DFT results

| Compound | Symmetry | System | Theory | Remark | Result |
|---|---|---|---|---|---|
| Bi7Ta3O18 | No. 1 | - | r²SCAN | - | elastic shear modulus 49 GPa; E 122 GPa |
| ZrTa3N6 | No. 1 | - | r²SCAN | - | formation enthalpy -1.32 eV atom⁻¹ |
| Y3Bi5O12 | I213 | element: O, temperature: 1200, vacancies: 2 | PET-MAD corrected by r2SCAN+U, by classical dynamics | an upper limit | log₁₀ D*(O) (value or upper bound, 1200 K, 2% O vacancies, MD with a DFT-corrected MLIP) -5.61 cm²/s; log₁₀ of the 1200 K O ionic conductivity σ (O vacancy fraction 2%, may be an upper limit) -0.09 log₁₀ of S/cm |
| Mg3Sb2As2O6F6 | No. 42 | - | HSE06 | - | calculated VBM–CBM gap 4.79 eV |
| Mn3FeTa2N6 | No. 4 | - | r²SCAN | - | elastic shear modulus 44 GPa; E 118 GPa |
| Bi7Se11 | R-3m | (0001) surface | r2SCAN+rVV10 | - | surface energy 0.15 J m-2 |
| W2NiP4 | No. 166 | - | r²SCAN | - | formation enthalpy -0.44 eV atom⁻¹ |
| NiRhAs (112) surface | No. 129 | spin-unpolarized | r2SCAN+rVV10 | - | work function Φ 4.78 eV |
| Chevrel-phase YMo6S8 | - | - | r²SCAN | - | formation enthalpy -1.06 eV atom⁻¹ |
| Y2AlN (150) surface | No. 63 | - | r²SCAN | - | surface energy 1.06 J m-2 |
| Sb2AsS2 | No. 12 | - | HSE06 | - | calculated VBM–CBM gap 0.68 eV |
| ScCoSi2 | No. 63 | - | r²SCAN | - | density ρ 4.85 g/cm3; crystal binding energy relative to isolated atoms 5.20 eV atom⁻¹; DOS at E_F 0.232 per eV per atom |
| Hf2ZrTi2Os5Ir5Al5 | P4mm | (001) surface | r²SCAN | - | surface energy 2.51 J m-2 |
| Ge7OsSi8S32 | No. 81 | - | r2SCANh | - | bandgap calculated with spin–orbit coupling (SOC) 1.59 eV; density ρ 2.90 g/cm3; energy relative to the most stable decomposition products 69 meV/atom |
| NaLiSn2N2 | No. 6 | - | r2SCAN+rVV10 | - | elastic shear modulus 32 GPa; E 81 GPa |
| TiAl8C7 | R-3m | - | r²SCAN | - | net magnetic moment μ 0.00 μ_B/atom |
| Ag3Al2V3O12 | No. 230 | - | r²SCAN | - | elastic shear modulus 48 GPa; E 128 GPa |
| Sr2Ag3Se4 | No. 164 | - | r²SCAN | - | formation enthalpy -1.04 eV atom⁻¹ |
| Mo3Ga3Si2As (201) surface | No. 5 | - | r2SCAN+rVV10 | - | work function Φ 4.56 eV |
| CaNdNiTaO6 | No. 7 | - | r2SCAN+U | - | formation enthalpy -3.09 eV atom⁻¹ |
| Sc3Ti5N5 | No. 12 | - | r²SCAN | - | calculated VBM–CBM gap 0.00 eV |
| W2TeS3 | No. 194 | - | r2SCAN+rVV10 | - | density ρ 8.12 g/cm3; energy relative to the most stable decomposition products 26 meV/atom; crystal binding energy relative to isolated atoms 5.44 eV atom⁻¹ |
| InBS3 | No. 148 | - | r2SCAN+rVV10 | - | bulk modulus 40 GPa |
| Ac2Pd6Si | R-3m | - | r²SCAN | - | bulk modulus 115 GPa |
| karelianite (V2O3) | - | (01-12) facet | RPBE | - | RPBE-calculated hydrogen adsorption energy ΔE_H* 0.37 eV |
| TaAu2 | P4/nmm | - | r²SCAN | - | bulk modulus 176 GPa |
| Y2W3O12 (01-12) surface | No. 167 | - | r²SCAN | - | surface energy 0.40 J m-2 |
| Ca2ScRhO6 | No. 14 | - | r²SCAN | - | bulk modulus 167 GPa |
| La4Nd2O9 (0001) surface | No. 164 | - | DD-RSH-CAM, as a correction to r2SCAN | about 0.4 eV less on a face of like energy; 4f levels left out | DD-RSH-CAM ionization potential 7.05 eV; DD-RSH-CAM electron affinity 0.70 eV |
| PbFCl-type LaSF | - | F monovacancy (V_F) | the study of a defect in DD-RSH-CAM (in r2SCAN's lattice) | - | anion vacancy donor level below the conduction band minimum (DD-RSH-CAM) 0.11 eV; depth of the deepest CTL from the closest band edge (DD-RSH-CAM functional) 0.11 eV |
| β-SiC | - | face: (1 1 0), atoms: as cut | a search for surface states (r2SCAN) | - | calculated portion of the bandgap spanned by surface states 1.42 eV; calculated band gap narrowing due to occupied surface states 0.80 eV; calculated extension of empty surface states into the gap from the conduction band edge 0.62 eV |
| Ba3PO4N | P21/c | - | r²SCAN | - | mean atomic volume 16.9 Å³/atom |